MnGaGe in P4/nmm, No. 129, -1.2% (100) biaxial strain
functional: DFT (r2SCAN)
volume per atom: 15.5 Å³/atom

PdGaSn in F-43m, No. 216
functional: DFT (r2SCAN)
volume per atom: 20.0 Å³/atom